| crystal | space group | method | result |
|---|---|---|---|
| HfGaAl | P-6m2 | LDA | density of states within about 0.2 eV of the Fermi level 0.421 states/eV per atom; mean Fermi velocity 6.167 10⁵ m/s |
| V3S2 | I4/mmm | LDA | density of states within about 0.2 eV of the Fermi level 0.700 states/eV per atom |